DFT results

## Al<sub>3</sub>LaSrO<sub>7</sub> (Cmm2)
r2SCAN meta-GGA results
bulk modulus K: 119 GPa